Relaxed structures from a DFT study of these cases:
- an O vacancy with added F near the interface of orthorhombic Hf0.5Zr0.5O2(100) on amorphous Al2O3
- an O vacancy near the interface of orthorhombic Hf0.5Zr0.5O2(100) on amorphous Al2O3

They can include metastable forms and reference structures, such as a clean host or a free molecule. Learned potentials proposed many of the starting structures, and made any amorphous part.

A periodic cell (Al54FHf25O181Zr25, charge +1), relaxed in r2SCAN:
286
Lattice="11.3069 0 0 0.0483 11.343 0 0 0 24.4208" pbc="T T T"
O 7.099 3.958 0.029
O 6.2 1.586 0.081
O 3.597 8.185 0.084
O 7.472 8.732 0.142
O 4.474 10.79 0.081
O 1.37 3.417 0.15
O 4.681 4.474 0.214
O 8.598 6.142 0.164
O 10.05 10.107 0.368
O 8.987 2.19 0.51
O 11.107 6.462 0.525
O 1.789 10.998 0.524
Zr 6.424 11.074 0.908
Zr 4.119 6.38 1.024
Zr 1.896 1.666 1.124
Zr 8.848 4.262 1.14
Zr 11.064 8.346 1.202
Hf 5.525 3.029 1.444
Hf 1.052 5.067 1.405
Hf 3.217 9.737 1.413
Hf 9.866 0.633 1.541
Hf 7.531 7.225 1.51
O 3.775 1.811 1.793
O 1.519 8.58 2.033
O 8.159 10.95 1.984
O 10.631 4.028 2.068
O 5.922 6.169 2.211
O 9.428 7.934 2.444
O 5.071 10.184 2.442
O 0.406 1.143 2.497
O 2.774 5.637 2.517
O 7.294 3.403 2.561
O 6.05 1.198 2.701
O 3.833 7.985 2.676
O 1.617 3.393 2.768
O 8.356 5.676 2.806
O 10.586 10.271 2.828
O 0.349 6.366 3.12
O 2.644 10.902 3.122
O 9.378 1.74 3.238
O 4.863 3.925 3.208
O 7.08 8.534 3.16
Zr 4.333 0.633 3.716
Zr 8.819 9.684 3.69
Zr 11.136 2.899 3.781
Zr 2.07 7.433 3.75
Zr 6.57 5.123 3.852
Hf 5.248 8.659 3.985
Hf 7.533 1.843 4.066
Hf 3.058 4.084 4.1
Hf 9.866 6.369 4.089
Hf 0.799 10.912 4.085
O 3.139 2.005 4.593
O 5.352 6.569 4.634
O 0.89 8.855 4.608
O 9.963 4.335 4.662
O 7.656 11.066 4.652
O 0.143 1.286 5.136
O 2.409 5.85 5.139
O 9.181 8.117 5.146
O 4.734 10.374 5.125
O 6.929 3.542 5.202
O 3.476 8.17 5.302
O 5.777 1.35 5.372
O 1.294 3.564 5.4
O 8.061 5.846 5.419
O 10.347 10.388 5.402
O 8.806 2.002 5.843
O 4.272 4.261 5.839
O 11.107 6.561 5.827
O 6.62 8.805 5.81
O 2.083 11.063 5.828
Zr 4.148 6.416 6.327
Zr 1.956 1.789 6.403
Zr 8.732 4.06 6.424
Zr 11.043 8.658 6.389
Zr 6.498 11.03 6.434
Hf 9.991 0.612 6.727
Hf 0.959 5.139 6.745
O 5.845 7.955 6.716
Hf 3.272 9.697 6.747
Hf 5.477 2.924 6.771
Hf 7.938 7.405 6.77
F 5.988 5.642 7.167
O 3.796 1.691 7.277
O 10.559 3.984 7.311
O 1.542 8.568 7.279
O 8.322 10.806 7.304
O 0.471 1.11 7.74
O 2.756 5.639 7.718
O 7.303 3.379 7.834
O 9.638 7.925 7.809
O 5.084 10.212 7.799
O 6.166 1.155 8.033
O 8.375 5.722 8.02
O 3.838 7.953 8.021
O 10.679 10.215 8.013
O 1.606 3.384 8.055
O 9.421 1.725 8.502
O 0.391 6.234 8.483
O 7.321 8.501 8.534
O 2.704 10.796 8.492
O 4.905 3.842 8.581
Zr 2.122 7.367 9.038
Zr 4.398 0.587 9.069
Zr 11.116 2.846 9.073
Zr 6.642 5.039 9.144
Zr 8.902 9.725 9.11
Hf 5.445 8.584 9.331
Hf 0.85 10.819 9.305
Hf 3.085 3.986 9.382
Hf 9.908 6.373 9.4
Hf 7.636 1.822 9.451
O 5.428 6.535 9.701
O 3.166 1.944 9.934
O 0.938 8.804 9.913
O 10.042 4.337 9.997
O 7.727 11.16 9.978
O 0.21 1.182 10.321
O 2.457 5.717 10.267
O 7.007 3.532 10.451
O 9.329 8.099 10.452
O 4.76 10.313 10.484
O 8.081 5.851 10.592
O 10.333 10.433 10.644
O 5.734 1.329 10.722
O 1.316 3.472 10.746
O 3.566 8.041 10.658
O 6.778 8.873 11.013
O 8.911 2.001 11.185
O 4.398 4.237 11.223
O 11.145 6.58 11.194
O 2.127 10.898 11.188
Zr 1.89 1.531 11.565
Zr 4.116 6.272 11.642
Zr 8.663 4.152 11.727
Zr 11.083 8.75 11.673
Zr 6.518 10.842 11.716
Hf 0.84 5.043 11.931
Hf 7.897 7.42 11.975
Hf 3.417 9.524 12.105
Hf 10.02 0.6 12.204
Hf 5.371 2.739 12.231
O 5.929 6.81 12.325
O 10.486 4.104 12.682
O 8.462 10.665 12.713
O 3.45 1.977 12.761
O 2.4 5.911 12.76
O 1.534 8.516 12.787
O 0.402 1.621 12.967
O 7.12 3.401 13.016
O 8.356 5.717 13.138
O 9.695 8.083 13.147
O 11.143 10.347 13.124
O 6.143 0.923 13.221
O 5.215 9.806 13.174
O 3.843 7.705 13.432
O 7.393 8.261 13.832
O 9.434 1.971 13.932
O 1.39 3.867 13.924
Al 5.644 7.78 13.897
O 2.884 10.444 13.888
Al 10.99 2.961 13.983
O 4.44 3.801 14.134
Al 2.135 7.161 14.064
Al 8.685 9.503 14.098
Al 2.921 2.898 14.194
Al 1.221 9.918 14.208
Al 7.931 2.73 14.408
O 0.333 6.362 14.461
Al 7.703 5.745 14.78
O 5.948 6.085 14.791
Al 10.204 7.355 14.755
Al 6.414 0.342 14.857
Al 4.225 9.957 15.006
Al 4.495 5.172 15.204
O 1.597 8.425 15.293
O 7.793 10.56 15.271
Al 0.983 4.961 15.417
O 2.778 5.822 15.365
O 10.049 9.057 15.411
O 6.986 1.828 15.527
O 8.107 4.147 15.456
O 5.28 8.53 15.484
O 2.365 2.094 15.553
O 10.823 3.865 15.609
O 0.782 10.982 15.64
O 8.942 6.613 15.753
O 5.07 11.331 15.803
Al 1.665 0.904 16.515
O 3.24 9.95 16.52
Al 11.022 9.975 16.598
Al 9.391 3.989 16.689
O 4.459 4.883 16.954
Al 6.122 8.152 16.998
Al 2.221 8.65 16.957
Al 8.216 10.31 16.971
Al 7.327 1.996 17.221
O 1.176 5.241 17.23
O 9.079 2.329 17.293
O 7.86 8.635 17.333
O 6.657 6.46 17.417
Al 2.937 5.67 17.474
O 9.819 10.908 17.454
Al 4.344 11.011 17.491
O 0.472 1.402 17.747
Al 8.565 6.894 17.68
O 7.298 0.298 17.76
O 3.106 7.392 17.77
O 0.729 9.184 17.818
O 2.795 0.644 17.864
Al 5.948 4.866 17.915
O 5.346 9.428 17.915
O 6.446 3.218 17.964
O 8.989 5.088 18.007
Al 10.118 1.204 18.216
O 10.337 7.165 18.261
Al 0.224 5.865 18.603
O 5.058 0.286 19.015
Al 1.642 1.105 19.174
O 3.111 5.36 19.296
Al 0.045 8.35 19.309
Al 6.897 0.108 19.473
O 1.221 7.016 19.493
Al 4.995 9.247 19.602
O 1.663 2.859 19.744
O 5.848 4.968 19.676
O 7.976 6.83 19.718
O 10.184 2.119 19.776
O 10.85 4.752 19.788
Al 3.062 7.255 19.756
O 3.215 9.223 19.835
O 4.988 7.506 19.865
O 8.76 0.178 20.03
Al 9.037 5.149 19.964
O 0.521 11.204 19.972
O 9.825 8.915 20.142
Al 3.045 3.895 20.234
O 4.439 2.844 20.301
O 8.114 3.711 20.322
Al 6.299 6.483 20.341
Al 4.434 1.094 20.437
O 6.798 1.634 20.368
Al 0.07 3.212 20.411
Al 6.263 3.387 20.43
O 6.428 10.011 20.352
O 2.752 0.567 20.52
Al 8.588 1.982 20.64
Al 2.047 10.26 20.741
Al 10.242 10.608 20.655
O 0.819 8.958 20.975
Al 8.891 7.714 21.135
O 9.306 6.014 21.573
O 3.032 7.179 21.792
O 2.504 4.306 21.928
O 5.002 0.313 21.958
O 0.194 2.772 22.122
O 6.414 6.274 22.078
O 7.74 8.72 22.059
Al 6.316 10.31 22.095
O 6.194 3.534 22.257
O 8.716 2.073 22.413
O 0.453 6.371 22.445
Al 0.261 8.13 22.408
O 2.773 10.114 22.415
O 10.283 10.587 22.407
Al 2.113 5.913 22.629
O 5.288 8.912 22.552
Al 3.584 8.566 22.777
Al 1.777 2.99 22.902
O 9.861 8.005 22.93
Al 3.636 0.159 23.09
Al 6.572 7.795 23.117
Al 7.239 2.502 23.35
Al 10.045 6.021 23.292
O 2.72 1.614 23.388
Al 10.167 2.485 23.423
Al 6.037 4.988 23.387
Al 8.839 9.603 23.397
O 7.429 10.891 23.373
O 10.018 4.244 23.777
O 0.803 8.963 23.828
Al 0.232 10.701 23.807
O 11.139 1.115 24.23
O 5.897 6.691 24.327
O 2.397 5.838 24.363

A periodic cell (Al54FHf25O181Zr25, net moment 1 μB), relaxed in r2SCAN:
286
Lattice="11.3069 0 0 0.0483 11.343 0 0 0 24.4208" pbc="T T T"
O 7.098 3.966 0.019
O 6.178 1.617 0.071
O 1.362 3.419 0.135
O 3.611 8.178 0.091
O 7.523 8.685 0.133
O 4.484 10.783 0.082
O 4.675 4.484 0.217
O 8.605 6.121 0.195
O 10.068 10.095 0.372
O 8.992 2.183 0.513
O 11.111 6.476 0.505
O 1.802 10.99 0.519
Zr 6.421 11.119 0.932
Zr 1.891 1.666 1.111
Zr 4.123 6.389 1.054
Zr 8.825 4.257 1.177
Zr 11.076 8.343 1.224
Hf 1.048 5.084 1.388
Hf 3.242 9.728 1.432
Hf 9.881 0.619 1.534
Hf 5.539 3.055 1.461
Hf 7.502 7.185 1.543
O 3.77 1.822 1.772
O 1.555 8.545 2.019
O 8.172 10.961 1.965
O 10.62 4.079 2.078
O 5.88 6.084 2.265
O 9.438 7.913 2.428
O 0.419 1.131 2.493
O 7.28 3.413 2.542
O 2.777 5.628 2.508
O 5.081 10.243 2.455
O 6.06 1.218 2.659
O 1.585 3.395 2.716
O 3.886 8.004 2.708
O 8.315 5.681 2.849
O 10.591 10.263 2.842
O 0.375 6.384 3.107
O 7.09 8.576 3.082
O 2.651 10.833 3.126
O 9.398 1.758 3.206
O 4.833 3.846 3.316
Zr 4.333 0.636 3.683
Zr 2.115 7.442 3.748
Zr 8.814 9.67 3.692
Zr 11.109 2.898 3.778
Hf 7.563 1.83 4.035
Zr 6.47 5.13 4.003
Hf 2.977 4.006 4.058
Hf 9.872 6.352 4.055
Hf 5.334 8.745 4.074
Hf 0.821 10.924 4.095
O 2.906 1.844 4.431
O 9.942 4.346 4.65
O 0.921 8.854 4.598
O 7.706 11.12 4.614
O 5.489 6.813 4.713
O 0.143 1.286 5.146
O 7.066 3.462 5.147
O 2.532 5.814 5.122
O 9.233 8.093 5.092
O 4.692 10.437 5.154
O 5.763 1.333 5.318
O 1.17 3.603 5.327
O 3.501 8.222 5.331
O 10.365 10.373 5.415
O 8.037 5.852 5.458
O 8.879 1.996 5.841
O 11.169 6.562 5.799
O 6.67 8.913 5.813
O 5.208 4.795 5.914
O 2.03 11.055 5.87
O 3.639 3.505 5.99
Zr 1.997 1.838 6.361
Zr 8.744 4.068 6.413
Zr 4.139 6.52 6.352
Zr 11.075 8.646 6.374
Zr 6.532 10.948 6.393
Hf 10.037 0.618 6.721
Hf 5.45 2.852 6.728
Hf 0.983 5.144 6.73
Hf 7.887 7.52 6.685
Hf 3.286 9.774 6.766
O 3.8 1.444 7.289
O 10.586 4.025 7.324
F 6.086 6.528 7.345
O 1.585 8.556 7.274
O 8.351 10.822 7.311
O 2.772 5.688 7.704
O 0.514 1.137 7.753
O 7.281 3.442 7.794
O 9.6 7.966 7.755
O 5.119 10.195 7.842
O 6.186 1.182 8.026
O 1.635 3.411 8.041
O 8.393 5.74 8.015
O 3.95 7.977 7.973
O 10.701 10.216 8.026
O 9.436 1.767 8.495
O 4.909 3.947 8.509
O 0.407 6.288 8.468
O 7.231 8.529 8.461
O 2.719 10.718 8.57
Zr 2.153 7.407 9.012
Zr 4.425 0.568 9.073
Zr 11.139 2.871 9.053
Zr 6.662 5.1 9.089
Zr 8.886 9.735 9.082
Hf 0.85 10.837 9.309
Hf 7.64 1.859 9.415
Hf 3.111 4.019 9.367
Hf 9.903 6.387 9.35
Hf 5.441 8.599 9.403
O 5.405 6.53 9.795
O 3.199 1.971 9.925
O 0.948 8.812 9.916
O 10.065 4.365 9.998
O 7.734 11.188 9.969
O 2.467 5.745 10.248
O 0.202 1.201 10.337
O 7.026 3.583 10.396
O 9.33 8.109 10.412
O 4.778 10.327 10.541
O 8.082 5.878 10.582
O 10.327 10.444 10.636
O 5.761 1.359 10.726
O 1.326 3.494 10.725
O 3.562 8.072 10.655
O 6.827 8.905 11.01
O 8.903 2.025 11.184
O 4.389 4.243 11.225
O 11.138 6.605 11.193
O 2.131 10.925 11.215
Zr 1.904 1.564 11.545
Zr 4.13 6.287 11.638
Zr 8.667 4.169 11.697
Zr 11.088 8.761 11.653
Zr 6.551 10.877 11.718
Hf 0.834 5.067 11.903
Hf 7.916 7.431 11.972
Hf 3.423 9.548 12.12
Hf 10.042 0.627 12.178
Hf 5.362 2.752 12.227
O 5.937 6.856 12.334
O 10.49 4.127 12.672
O 2.387 5.934 12.745
O 8.473 10.695 12.715
O 3.451 1.988 12.771
O 1.534 8.541 12.791
O 0.414 1.647 12.959
O 7.116 3.413 12.994
O 8.359 5.729 13.131
O 9.702 8.101 13.137
O 11.143 10.367 13.118
O 6.136 0.936 13.227
O 5.234 9.807 13.2
O 3.842 7.721 13.435
O 7.412 8.276 13.84
O 9.44 1.993 13.923
O 1.392 3.885 13.927
Al 5.653 7.822 13.892
O 2.892 10.459 13.903
Al 10.991 2.985 13.969
O 4.436 3.824 14.135
Al 2.132 7.178 14.055
Al 8.698 9.527 14.091
Al 2.919 2.917 14.196
Al 1.222 9.934 14.199
Al 7.93 2.744 14.389
O 0.332 6.383 14.466
Al 10.201 7.37 14.748
Al 7.702 5.763 14.768
O 5.95 6.105 14.789
Al 6.415 0.351 14.858
Al 4.233 9.966 15.015
Al 4.496 5.197 15.201
O 1.599 8.442 15.293
O 7.8 10.575 15.273
O 8.101 4.161 15.441
Al 0.982 4.979 15.411
O 2.777 5.84 15.363
O 10.052 9.071 15.409
O 6.994 1.839 15.519
O 5.286 8.54 15.495
O 2.377 2.111 15.56
O 10.819 3.885 15.601
O 0.787 10.995 15.639
O 8.943 6.622 15.751
O 5.077 11.34 15.816
Al 1.672 0.917 16.512
O 3.248 9.954 16.529
Al 11.028 9.984 16.595
Al 9.384 4.008 16.674
O 4.462 4.902 16.952
Al 6.128 8.163 17.005
Al 2.222 8.656 16.956
Al 8.22 10.322 16.972
Al 7.328 2.008 17.214
O 1.176 5.248 17.227
O 9.081 2.345 17.279
O 7.866 8.647 17.337
O 6.661 6.473 17.421
Al 2.936 5.678 17.474
O 9.825 10.921 17.452
Al 4.346 11.017 17.499
O 0.478 1.414 17.743
Al 8.566 6.902 17.681
O 7.307 0.311 17.766
O 3.104 7.398 17.773
O 0.728 9.188 17.818
O 2.794 0.648 17.864
Al 5.949 4.88 17.917
O 5.35 9.434 17.926
O 6.446 3.232 17.951
O 8.983 5.095 18.003
Al 10.122 1.224 18.197
O 10.336 7.169 18.259
Al 0.22 5.867 18.601
O 5.06 0.301 19.013
Al 1.641 1.103 19.176
O 3.109 5.36 19.294
Al 0.045 8.354 19.311
Al 6.894 0.112 19.48
O 1.218 7.015 19.49
Al 4.993 9.242 19.61
O 1.657 2.858 19.743
O 5.852 4.975 19.68
O 7.974 6.831 19.729
O 10.174 2.114 19.767
O 10.843 4.75 19.78
Al 3.058 7.256 19.763
O 3.213 9.223 19.833
O 4.987 7.503 19.871
Al 9.03 5.152 19.969
O 0.519 11.203 19.973
O 8.744 0.172 20.055
O 9.824 8.915 20.141
Al 3.039 3.895 20.234
O 4.434 2.847 20.298
O 8.111 3.709 20.316
Al 4.436 1.095 20.445
O 6.79 1.641 20.369
Al 0.06 3.209 20.407
Al 6.258 3.393 20.434
Al 6.299 6.488 20.363
O 6.415 10.018 20.359
O 2.754 0.564 20.515
Al 8.581 1.979 20.645
Al 2.048 10.258 20.746
Al 10.236 10.608 20.663
O 0.82 8.954 20.974
Al 8.898 7.715 21.154
O 9.296 6.003 21.581
O 3.031 7.18 21.791
O 2.499 4.305 21.924
O 5.001 0.31 21.963
O 0.183 2.768 22.114
O 6.396 6.281 22.102
O 7.733 8.724 22.054
Al 6.32 10.301 22.109
O 6.184 3.546 22.253
O 8.707 2.079 22.415
O 0.452 6.361 22.434
Al 0.263 8.12 22.41
O 2.78 10.109 22.413
O 10.289 10.583 22.412
Al 2.114 5.912 22.631
O 5.293 8.903 22.564
Al 3.587 8.561 22.79
Al 1.767 2.987 22.893
O 9.857 7.999 22.907
Al 3.638 0.153 23.102
Al 6.587 7.798 23.147
Al 7.229 2.516 23.347
Al 10.038 6.008 23.309
O 2.713 1.61 23.37
Al 10.159 2.487 23.434
Al 6.025 4.991 23.402
Al 8.834 9.587 23.42
O 7.426 10.882 23.392
O 10.017 4.238 23.787
O 0.808 8.951 23.825
Al 0.244 10.69 23.807
O 11.145 1.109 24.223
O 2.402 5.845 24.36
O 5.92 6.695 24.373

A periodic cell (Al54FHf25O181Zr25, charge +1), relaxed in HSE06:
286
Lattice="11.3069 0 0 0.0483 11.343 0 0 0 24.4208" pbc="T T T"
O 7.113 3.944 0.034
O 6.218 1.577 0.095
O 3.616 8.167 0.107
O 7.512 8.694 0.12
O 4.487 10.778 0.083
O 1.379 3.387 0.161
O 4.71 4.486 0.24
O 8.624 6.104 0.164
O 10.07 10.075 0.38
O 9.011 2.186 0.507
O 11.14 6.457 0.513
O 1.814 10.984 0.513
Zr 6.423 11.077 0.919
Zr 4.145 6.377 1.043
Zr 1.919 1.632 1.117
Zr 8.865 4.238 1.129
Zr 11.1 8.319 1.201
Hf 1.079 5.057 1.396
Hf 3.257 9.731 1.442
Hf 9.88 0.616 1.538
Hf 5.535 3.015 1.455
Hf 7.556 7.21 1.498
O 3.78 1.822 1.796
O 8.161 10.958 1.971
O 10.638 4.078 2.09
O 1.539 8.607 2.056
O 5.912 6.227 2.268
O 9.457 7.913 2.399
O 5.101 10.199 2.444
O 0.419 1.141 2.478
O 2.795 5.643 2.51
O 7.297 3.405 2.559
O 6.05 1.209 2.725
O 3.865 8 2.722
O 1.619 3.396 2.777
O 8.357 5.66 2.784
O 10.572 10.283 2.855
O 0.398 6.411 3.089
O 7.122 8.548 3.113
O 2.661 10.934 3.112
O 9.397 1.765 3.214
O 4.879 3.961 3.199
Zr 4.362 0.6 3.738
Zr 2.112 7.448 3.741
Zr 8.803 9.678 3.677
Zr 11.14 2.889 3.762
Zr 6.581 5.104 3.831
Hf 9.913 6.343 4.021
Hf 7.554 1.816 4.085
Hf 3.071 4.06 4.092
Hf 5.345 8.63 4.07
Hf 0.812 10.904 4.08
O 3.215 2.019 4.622
O 0.961 8.867 4.646
O 10.043 4.346 4.675
O 7.746 11.097 4.655
O 5.489 6.614 4.774
O 0.179 1.292 5.111
O 2.421 5.834 5.107
O 9.245 8.09 5.053
O 4.727 10.348 5.09
O 6.929 3.52 5.184
O 8.106 5.793 5.344
O 3.536 8.119 5.337
O 5.835 1.256 5.423
O 1.33 3.554 5.41
O 10.402 10.377 5.437
O 8.883 2.055 5.809
O 4.328 4.291 5.835
O 11.111 6.581 5.806
O 6.669 8.825 5.832
O 2.115 11.111 5.815
Zr 4.085 6.354 6.327
Zr 1.969 1.802 6.403
Zr 8.751 4.052 6.409
Zr 11.04 8.643 6.385
Zr 6.56 10.848 6.466
Hf 7.893 7.384 6.555
Hf 10.039 0.655 6.705
Hf 5.491 2.855 6.747
Hf 0.917 5.131 6.726
Hf 3.25 9.703 6.706
F 6.035 5.99 7.156
O 3.779 1.746 7.321
O 10.569 3.997 7.319
O 1.549 8.564 7.283
O 8.406 10.959 7.329
O 0.49 1.154 7.734
O 2.685 5.67 7.691
O 9.452 8.051 7.741
O 4.947 10.266 7.728
O 7.263 3.405 7.769
O 8.417 5.686 7.95
O 3.912 7.911 7.963
O 10.749 10.231 8.014
O 6.156 1.132 8.076
O 1.601 3.418 8.077
O 0.338 6.34 8.435
O 6.888 7.857 8.361
O 9.437 1.792 8.494
O 4.91 3.96 8.506
O 7.079 9.26 8.469
O 2.691 10.805 8.49
Zr 4.39 0.576 9.049
Zr 2.099 7.371 8.996
Zr 11.124 2.872 9.08
Zr 6.642 5.091 9.082
Zr 9.029 9.846 9.107
Hf 0.891 10.838 9.332
Hf 7.638 1.829 9.433
Hf 3.108 3.983 9.387
Hf 9.852 6.409 9.355
Hf 5.279 8.524 9.478
O 5.304 6.43 9.819
O 0.95 8.81 9.927
O 3.193 1.955 9.958
O 10.088 4.402 10.01
O 7.81 11.203 10.057
O 2.435 5.726 10.233
O 0.231 1.211 10.301
O 7.054 3.581 10.353
O 9.276 8.164 10.386
O 8.065 5.886 10.549
O 4.728 10.348 10.522
O 5.758 1.34 10.735
O 3.537 8.055 10.657
O 10.366 10.461 10.651
O 1.315 3.482 10.752
O 6.722 8.855 11.018
O 8.937 2.056 11.178
O 11.092 6.63 11.173
O 2.115 10.928 11.208
O 4.351 4.2 11.252
Zr 1.871 1.565 11.561
Zr 4.089 6.235 11.649
Zr 8.64 4.162 11.681
Zr 11.07 8.756 11.667
Zr 6.511 10.841 11.704
Hf 0.775 5.066 11.891
Hf 7.861 7.424 11.967
Hf 3.384 9.535 12.142
Hf 9.992 0.623 12.225
Hf 5.313 2.696 12.265
O 5.887 6.816 12.335
O 10.446 4.129 12.678
O 2.332 5.929 12.726
O 8.44 10.67 12.724
O 3.407 1.956 12.802
O 1.501 8.532 12.79
O 0.376 1.641 12.951
O 7.099 3.365 12.966
O 8.3 5.709 13.102
O 9.669 8.085 13.125
O 11.118 10.352 13.123
O 6.1 0.887 13.222
O 5.191 9.783 13.188
O 3.804 7.695 13.426
O 7.373 8.252 13.825
O 9.421 1.972 13.92
O 1.358 3.875 13.918
Al 5.612 7.789 13.892
O 2.861 10.434 13.913
Al 10.966 2.984 13.968
O 4.402 3.793 14.15
Al 2.102 7.154 14.058
Al 8.662 9.498 14.096
Al 2.875 2.903 14.216
Al 1.191 9.913 14.216
Al 7.909 2.725 14.377
O 0.304 6.371 14.465
Al 10.173 7.355 14.742
Al 7.673 5.743 14.755
O 5.919 6.078 14.79
Al 6.392 0.318 14.858
Al 4.205 9.938 15.025
Al 4.465 5.173 15.21
O 2.749 5.816 15.348
O 1.577 8.421 15.293
O 7.769 10.54 15.277
O 8.086 4.14 15.421
Al 0.958 4.966 15.411
O 10.03 9.051 15.399
O 6.986 1.806 15.502
O 5.26 8.514 15.492
O 2.315 2.107 15.573
O 10.796 3.873 15.598
O 0.764 10.972 15.649
O 8.913 6.604 15.732
O 5.052 11.314 15.814
Al 1.643 0.896 16.526
O 3.227 9.928 16.537
Al 11.002 9.96 16.597
Al 9.36 3.985 16.668
O 4.433 4.892 16.958
Al 6.11 8.141 17.001
Al 2.197 8.633 16.958
Al 8.197 10.298 16.974
Al 7.316 1.987 17.2
O 1.158 5.234 17.225
O 9.068 2.322 17.28
O 7.846 8.621 17.332
O 6.641 6.453 17.424
O 9.8 10.896 17.449
Al 2.911 5.657 17.492
Al 4.327 10.994 17.502
Al 8.546 6.877 17.678
O 7.29 0.294 17.762
O 0.454 1.375 17.764
O 3.08 7.377 17.776
O 0.703 9.161 17.814
O 2.776 0.628 17.866
O 6.435 3.221 17.91
Al 5.929 4.859 17.913
O 5.338 9.415 17.925
O 8.973 5.076 17.992
Al 10.095 1.194 18.212
O 10.316 7.146 18.266
Al 0.202 5.849 18.6
O 5.046 0.283 19.013
Al 1.627 1.078 19.184
O 3.092 5.34 19.306
Al 11.338 8.331 19.31
Al 6.878 0.1 19.475
O 1.202 6.995 19.49
Al 4.987 9.219 19.61
O 5.841 4.943 19.676
O 7.965 6.803 19.726
O 10.168 2.1 19.776
O 1.654 2.835 19.752
O 10.833 4.724 19.773
Al 3.044 7.242 19.762
O 3.209 9.199 19.84
O 4.978 7.48 19.87
O 8.746 0.163 20.039
Al 9.024 5.132 19.958
O 0.514 11.18 19.989
O 9.82 8.896 20.146
Al 3.032 3.874 20.244
O 4.428 2.828 20.321
O 8.101 3.695 20.321
Al 6.29 6.459 20.349
Al 4.424 1.074 20.444
O 6.786 1.627 20.369
Al 0.058 3.19 20.407
O 6.404 10.007 20.361
O 2.745 0.54 20.52
Al 6.252 3.375 20.456
Al 8.575 1.967 20.642
Al 2.043 10.234 20.747
Al 10.23 10.588 20.662
O 0.814 8.934 20.973
Al 8.892 7.69 21.141
O 9.31 5.991 21.567
O 3.026 7.166 21.803
O 2.492 4.285 21.935
O 4.989 0.295 21.965
O 7.737 8.701 22.049
O 0.19 2.751 22.118
O 6.401 6.257 22.088
Al 6.304 10.291 22.107
O 6.194 3.524 22.275
O 8.712 2.062 22.415
O 0.458 6.352 22.446
Al 0.26 8.108 22.406
O 2.774 10.087 22.418
O 10.275 10.555 22.414
Al 2.117 5.895 22.638
O 5.289 8.886 22.565
Al 3.584 8.544 22.796
Al 1.768 2.969 22.907
O 9.86 7.979 22.914
Al 3.626 0.134 23.099
Al 6.583 7.777 23.119
Al 10.053 5.999 23.288
O 2.718 1.596 23.39
Al 7.245 2.494 23.357
Al 10.17 2.465 23.421
Al 6.051 4.979 23.406
Al 8.839 9.575 23.4
O 7.415 10.86 23.388
O 10.037 4.224 23.78
O 0.805 8.939 23.827
Al 0.234 10.674 23.809
O 11.139 1.085 24.222
O 2.428 5.82 24.365
O 5.935 6.674 24.351
